{"formula": "bare Si(100), with buckled dimers (p(2×2))", "case": "C atom (bonded to 3 H and B; one of 3 alike) of intact adsorbed BMe3, coverage 0.85 per nm²", "xc": "HSE06 ΔSCF on r2SCAN+rVV10 geometries", "remark": "not checked against measurements; at best metastable, as a reacted form is lower", "core-level C 1s binding-energy shift (relative to C bonded to 3 H and B in gaseous BMe3) [eV]": -2.32}
{"formula": "ordered Hf0.5Zr0.5O2", "sg": "P21", "case": "B_Hf, an ordered alloy", "xc": "DFT-HSE06", "distance from the B atom to its nearest neighbour, O (charge +3) [Å]": 1.40, "displacement of the B atom from the lattice site (charge +3) [Å]": 1.13, "distance from the B atom to its nearest neighbour, O (charge +2) [Å]": 1.43, "displacement of the B atom from the lattice site (charge +2) [Å]": 1.14, "distance from the B atom to its nearest neighbour, O (charge +1) [Å]": 1.48, "displacement of the B atom from the lattice site (charge +1) [Å]": 0.99}
{"formula": "Si impurity replacing Zr at the 180° DW on (100) in the polar o-phase (Pca2_1) of ZrO2", "case": "with the tetragonal pattern reversed and the polar layers in register, charge 0, defect at (0, 0, 0) of the non-polar parent's cell, one defect per 51 Å² of wall", "xc": "r2SCAN+rVV10", "shortest bond of Si (at its best place at the wall) [Å]": 1.64, "Bader charge of Si (at its best place at the wall) [e]": 3.27, "shortest bond of Si (in its preferred domain) [Å]": 1.67, "Bader charge of Si (in its preferred domain) [e]": 3.30}
{"formula": "amorphous WO3 with 4.1 OH/nm² (model of the native oxide on W)", "case": "reaction O-H* + MoCl5 → O-MoCl4* + HCl at a full inhibitor layer of butylphosphonic acid (bound by BuPO3H2 + OH* → PC4H10O3* + H2O; 1.4 per nm²), less one molecule per cell,, 1.46 nm² cell", "xc": "r2SCAN+rVV10", "remark": "one patch of a glass that a learned potential made", "reacting H-Cl distance at the transition state [Å]": 1.46, "reacting Mo-O distance at the transition state [Å]": 1.98, "reacting O-H distance at the transition state [Å]": 1.32, "reacting Mo-Cl distance at the transition state [Å]": 2.69}
{"formula": "gas-phase reaction Al(CH3CH(CH2)CH3)Cl2 → AlHCl2 + CH3C(CH2)CH3", "xc": "r2SCAN-D4//PBE0-D3(BJ)", "remark": "the same calculation in ωB97M-V missed its lab check on main-group barriers; the saddle lies below the separated products", "activation enthalpy at 298 K (one step) [kJ/mol]": 99.8}
{"formula": "gaseous RhI(CO)3", "case": "name: tricarbonyliodorhodium", "xc": "PBE0-D3(BJ)//ωB97X-D3(BJ)", "remark": "not checked against measurements", "vertical ionization energy [eV]": 8.62, "adiabatic ionization energy [eV]": 8.60, "adiabatic electron affinity [eV]": 1.80}
{"formula": "perovskite-structured SrTiO3", "case": "(110) film at -1% biaxial strain, space group Cm, pseudocubic axes a ≤ b", "xc": "DFT-PBEsol", "remark": "not checked against measurements; its symmetry isn't settled", "lattice constant a [Å]": 3.888, "lattice constant b [Å]": 3.888, "lattice constant c [Å]": 3.854, "volume per formula unit [Å³]": 58.24, "mean bond angle at the anions that join octahedra [degrees]": 170.2, "largest deviation of a cell angle from 90° [degrees]": 1.0}
{"formula": "underdense amorphous InGaZnO4 of density 4.75 g/cm³", "case": "nearest metal to an H on metal at an O vacancy holding two H (charge 0)", "xc": "HSE06 on r2SCAN geometries", "remark": "such values missed their lab check, which had only other elements; a learned potential made the glass", "size of the quadrupole coupling C_Q of ¹¹⁵In (mean over 5 sites where that is In) [MHz]": 335, "size of the quadrupole coupling C_Q of ¹¹⁵In (lowest of 5 sites where that is In) [MHz]": 197, "size of the quadrupole coupling C_Q of ¹¹⁵In (highest of 5 sites where that is In) [MHz]": 499, "scatter (1σ) of the size of the quadrupole coupling C_Q of ¹¹⁵In (over 5 sites where that is In) [MHz]": 144}
{"formula": "Si substituting for W at the coincidence interface of tetragonal WSi2(110) with Si-terminated 3C-SiC(111)", "case": "one antisite atom per 0.71 nm², matched at 4:9 surface cells, rotated by 0.2°, SiC strained by -1.7% and -2.5%", "xc": "DFT-PBEsol", "remark": "not checked against measurements; an idealized interface, with no sites tried inside the SiC", "segregation energy from a substitutional site in bulk WSi2 (negative if bound) (most stable site) [eV]": -2.74}
{"formula": "amorphous Si2N2O functionalized with NH2 at 1.7/nm², OH at 3.4/nm² and NH at 3.4/nm²", "case": "tricarbonyl(trimethylenemethane)ruthenium adsorbed on a full inhibitor layer of (dimethylamino)trimethylsilane (bound by SiMe3(NMe2) + H* → SiC3H9* + C2H7N; 2.5 per nm²), 1.18 nm² cell", "xc": "optB88-vdW//r2SCAN+rVV10", "remark": "not checked against measurements; one patch of a glass that a learned potential made; the slab has a lower form", "molecular adsorption energy (negative if bound) [eV]": -0.60}
{"formula": "amorphous InGaZnO_x (In/Ga/Zn molar ratio 1/3/6)", "case": "O atom (bonded to 3 Ga; 3.74 Å from the defect) at an O vacancy holding one H (charge +1; as H on metal; the missing O was bonded to 1 Ga and 3 Zn; nearest metals Zn at 1.7 Å, Zn at 1.9 Å, Zn at 2.2 Å, Ga at 2.9 Å and Zn at 2.9 Å)", "xc": "DFT-r2SCAN", "remark": "such values missed their lab check; a learned potential made the glass", "quadrupole coupling C_Q of ¹⁷O [MHz]": 5.79, "field-gradient asymmetry η": 0.30}
{"formula": "reaction MoH2(cyclo[CCHCHCHCH])(Cp)* → MoH2(Cp)* + cyclo[CCHCHCHCH]* on Si-terminated tetragonal MoSi2(112)", "xc": "harmonic transition-state theory on RPBE//rev-vdW-DF2", "remark": "the barrier may be far too high, as the path may not begin at the reactant's lowest pose; an earlier saddle may be higher; no saddle, and the path may rise further", "log10 of the forward rate constant in s⁻¹ (200 °C)": 4.6, "log10 of the forward rate constant in s⁻¹ (300 °C)": 6.3, "log10 of the forward rate constant in s⁻¹ (400 °C)": 7.4, "log10 of the backward rate constant in s⁻¹ (300 °C, per site at unit coverages)": 2.0}